DFT results

[HSE06@PBE] trigonal CaZn₂As₂ (P3̄m1, #164): calculated electronic band gap = 1.22 eV
[DFT-r2SCAN] B2 LuAu, (001) biaxial strain, ε∥ = +3%, ε⊥ = 0: phonon-limited basal-plane resistivity at 300 K = 24.16 μΩ-cm, ρph(300 K) along c = 24.68 μΩ-cm, total EPC strength λ = 0.636, electron mean free path λ (300 K) = 4.844 nm